Calculated properties

r²SCAN run on low-density amorphous InGaZnO₄ (5.24 g/cm³), H atom (neighbours In at 1.85 Å (which has 4 O), In at 2.12 Å (5 O); nearest O at 2.62 and 2.64 Å) at interstitial H (charge -1; as H on metal; nearest metals In at 1.9 Å, In at 2.1 Å, Ga at 3.1 Å, Zn at 3.3 Å and Zn at 3.5 Å) (remark: such values missed their lab check, which had only other elements; a learned potential made the glass; usually not the lowest form at this charge) finished: ²H C_Q = 0.056 MHz, asymmetry parameter η of the electric field gradient tensor = 0.06